Calculated properties

| Compound | Symmetry | Theory | Result | lab value |
|---|---|---|---|---|
| B8O | Pm | r2SCAN shifted to the HSE06 gap | refractive index at long wavelengths 2.50; electronic permittivity 6.25; refractive index at 589 nm 2.58; birefringence at long wavelengths 0.012; birefringence at 589 nm 0.016; Abbe number 25 | - |
| CsSm2Ag3Te5 | Cmcm | r2SCAN+rVV10 shifted to the HSE06 gap | refractive index at long wavelengths 2.91; electronic permittivity 8.49; refractive index at 589 nm 3.67; birefringence at long wavelengths 0.175; birefringence at 589 nm 0.201; onset of direct absorption at 1 per μm 2.04 eV | - |
| AuScSnS₃ | Pnma | r2SCAN shifted to the HSE06 gap | refractive index at long wavelengths 3.27; electronic permittivity 10.7; refractive index at 589 nm 4.03; birefringence at long wavelengths 0.193; birefringence at 589 nm 0.785; onset of direct absorption at 1 per μm 1.66 eV | - |
| K2MgCl4 | I4/mmm | r2SCAN+rVV10 shifted to the HSE06 gap | refractive index at long wavelengths 1.61; electronic permittivity 2.60; refractive index at 589 nm 1.63; birefringence at long wavelengths 0.001; birefringence at 589 nm 0.000; Abbe number 51 | - |
| K₃Cd₂Cl₂F₅ | I4/mmm | r2SCAN shifted to the HSE06 gap | refractive index at long wavelengths 1.55; electronic permittivity 2.40; refractive index at 589 nm 1.56; birefringence at long wavelengths 0.037; birefringence at 589 nm 0.041; Abbe number 55 | - |
| BiFeCr₂O₈ | C2/m | r2SCAN+U shifted to the HSE06 gap | refractive index at long wavelengths 2.69; electronic permittivity 7.24; refractive index at 589 nm 2.98; birefringence at long wavelengths 0.668; birefringence at 589 nm 0.750; onset of direct absorption at 1 per μm 1.73 eV | - |
| CaBi₂S₂F₄ | I4/mmm | r2SCAN shifted to the HSE06 gap | refractive index at long wavelengths 2.77; electronic permittivity 7.69; refractive index at 589 nm 3.09; birefringence at long wavelengths 0.544; birefringence at 589 nm 0.817; Abbe number 6.4 | - |
| ordered Rb₀.₇₅Li₀.₂₅Pb | Cmcm | r2SCAN shifted to the HSE06 gap | refractive index at long wavelengths 3.75; electronic permittivity 14.0; refractive index at 589 nm 3.64; birefringence at long wavelengths 0.550; birefringence at 589 nm 1.166; onset of direct absorption at 1 per μm 0.86 eV | - |
| HoB₆O₉(OH)₃ | R3c | r2SCAN shifted to the HSE06 gap | refractive index at long wavelengths 1.59; electronic permittivity 2.52; refractive index at 589 nm 1.60; birefringence at long wavelengths 0.029; birefringence at 589 nm 0.030; Abbe number 87 | - |
| FrMg4Bi2Sb | P4/mmm | r2SCAN shifted to the HSE06 gap+SOC | refractive index at long wavelengths 3.12; electronic permittivity 9.72; refractive index at 589 nm 3.93; birefringence at long wavelengths 0.034; birefringence at 589 nm 0.037; onset of direct absorption at 1 per μm 1.24 eV | - |
| C₄H₁₄CdCl₄N₂ | P2₁/c | r2SCAN+rVV10 shifted to the HSE06 gap | refractive index at long wavelengths 1.71; electronic permittivity 2.93; refractive index at 589 nm 1.74; birefringence at long wavelengths 0.032; birefringence at 589 nm 0.033; Abbe number 43 | - |
| DyUSe₄ | C2/m | r2SCAN+rVV10 shifted to the HSE06 gap | refractive index at long wavelengths 2.72; electronic permittivity 7.41; refractive index at 589 nm 3.40; birefringence at long wavelengths 0.368; birefringence at 589 nm 0.756; onset of direct absorption at 1 per μm 1.84 eV | - |
| Co₂PdRhO₆ | R3 | r2SCAN+U shifted to the HSE06 gap | refractive index at long wavelengths 3.45; electronic permittivity 11.9; refractive index at 589 nm 5.15; birefringence at long wavelengths 0.158; birefringence at 589 nm 1.274; onset of direct absorption at 1 per μm 1.92 eV | - |
| C₇H₁₃Cl₂N₃OPt | P1̄ | r2SCAN+rVV10 shifted to the HSE06 gap | refractive index at long wavelengths 1.80; electronic permittivity 3.24; refractive index at 589 nm 1.84; birefringence at long wavelengths 0.277; birefringence at 589 nm 0.321; Abbe number 24 | - |
| Na₃AuO | Pm3̄m | r2SCAN shifted to the HSE06 gap | refractive index at long wavelengths 2.38; electronic permittivity 5.64; refractive index at 589 nm 2.93; onset of direct absorption at 1 per μm 1.82 eV; calculated onset above band gap 0.01 eV; onset of direct absorption at 10 per μm 2.20 eV | - |
| Rb₂NaTcF₆ | I4/mmm | r2SCAN shifted to the HSE06 gap | refractive index at long wavelengths 1.51; electronic permittivity 2.28; refractive index at 589 nm 1.52; birefringence at long wavelengths 0.004; birefringence at 589 nm 0.004; onset of direct absorption at 1 per μm 4.48 eV | - |
| strontium zinc oxysulfide | P2₁2₁2₁ | r2SCAN shifted to the HSE06 gap | refractive index at long wavelengths 2.05; electronic permittivity 4.22; refractive index at 589 nm 2.12; birefringence at long wavelengths 0.091; birefringence at 589 nm 0.104; Abbe number 24 | - |
| NaCa2AsO | P4/mmm | r2SCAN shifted to the HSE06 gap | refractive index at long wavelengths 2.49; electronic permittivity 6.21; refractive index at 589 nm 2.80; birefringence at long wavelengths 0.179; birefringence at 589 nm 0.268; onset of direct absorption at 1 per μm 1.72 eV | - |
| HgSnF₆ | R3̄ | r2SCAN shifted to the HSE06 gap | refractive index at long wavelengths 1.54; electronic permittivity 2.37; refractive index at 589 nm 1.55; birefringence at long wavelengths 0.011; birefringence at 589 nm 0.012; Abbe number 51 | - |
| Rb₃PrNd₂S₆ | C2/m | r2SCAN+rVV10 shifted to the HSE06 gap | refractive index at long wavelengths 2.16; electronic permittivity 4.66; refractive index at 589 nm 2.27; birefringence at long wavelengths 0.106; birefringence at 589 nm 0.135; Abbe number 14 | - |
| RaCe2MnS5 | I4/mcm | r2SCAN shifted to the HSE06 gap | refractive index at long wavelengths 2.39; electronic permittivity 5.73; refractive index at 589 nm 2.54; birefringence at long wavelengths 0.030; birefringence at 589 nm 0.093; onset of direct absorption at 1 per μm 2.37 eV | - |
| S | Cc | r2SCAN+rVV10 shifted to the HSE06 gap | refractive index at long wavelengths 2.14; electronic permittivity 4.58; refractive index at 589 nm 2.28; birefringence at long wavelengths 0.317; birefringence at 589 nm 0.409; Abbe number 10 | S (Fddd): refractive index = 2.038 (native sulphur); S (α, orthorhombic, Fddd): size of the birefringence = 0.287 (single crystal, at 589 nm) |
| Zn₂Ti₃O₈ | C2/m | r2SCAN shifted to the HSE06 gap | refractive index at long wavelengths 2.18; electronic permittivity 4.77; refractive index at 589 nm 2.26; birefringence at long wavelengths 0.199; birefringence at 589 nm 0.223; Abbe number 22 | - |
| NaRhCl₄ | C2/c | r2SCAN+rVV10 shifted to the HSE06 gap | refractive index at long wavelengths 1.97; electronic permittivity 3.90; refractive index at 589 nm 2.05; birefringence at long wavelengths 0.109; birefringence at 589 nm 0.140; Abbe number 15 | - |
| metaarsenous acid | Pna2₁ | r2SCAN+rVV10 shifted to the HSE06 gap | refractive index at long wavelengths 1.82; electronic permittivity 3.32; refractive index at 589 nm 1.86; birefringence at long wavelengths 0.129; birefringence at 589 nm 0.141; Abbe number 34 | - |
| BaAg2SiTe2S2 | C2 | r2SCAN+rVV10 shifted to the HSE06 gap | refractive index at long wavelengths 2.64; electronic permittivity 6.94; refractive index at 589 nm 2.90; birefringence at long wavelengths 0.157; birefringence at 589 nm 0.219; onset of direct absorption at 1 per μm 2.42 eV | - |
| NaBeH₃ | P2₁/c | r2SCAN shifted to the HSE06 gap | refractive index at long wavelengths 1.62; electronic permittivity 2.61; refractive index at 589 nm 1.64; birefringence at long wavelengths 0.047; birefringence at 589 nm 0.054; Abbe number 31 | - |
| K₂Be₂Si₃O₉ | P2₁/c | r2SCAN shifted to the HSE06 gap | refractive index at long wavelengths 1.54; electronic permittivity 2.38; refractive index at 589 nm 1.55; birefringence at long wavelengths 0.011; birefringence at 589 nm 0.011; Abbe number 84 | - |
| K₃Ca₂PaSe₆ | C2/m | r2SCAN+rVV10 shifted to the HSE06 gap | refractive index at long wavelengths 2.18; electronic permittivity 4.74; refractive index at 589 nm 2.30; birefringence at long wavelengths 0.078; birefringence at 589 nm 0.107; Abbe number 11 | - |
| K₂SnS₄ | C2/m | r2SCAN+rVV10 shifted to the HSE06 gap | refractive index at long wavelengths 2.06; electronic permittivity 4.24; refractive index at 589 nm 2.16; birefringence at long wavelengths 0.233; birefringence at 589 nm 0.242; Abbe number 12 | - |
| Na₂CuSnSe₄ | I4̄ | r2SCAN+rVV10 shifted to the HSE06 gap | refractive index at long wavelengths 2.63; electronic permittivity 6.92; refractive index at 589 nm 2.54; birefringence at long wavelengths 0.265; birefringence at 589 nm 0.302; onset of direct absorption at 1 per μm 1.52 eV | - |
| clinopyroxene magnesium metagermanate | - | r2SCAN shifted to the HSE06 gap | refractive index at long wavelengths 1.75; electronic permittivity 3.05; refractive index at 589 nm 1.77; birefringence at long wavelengths 0.021; birefringence at 589 nm 0.020; Abbe number 50 | MgGeO3 (phase not stated): refractive index = 1.755 (at 589 nm, middle principal value) |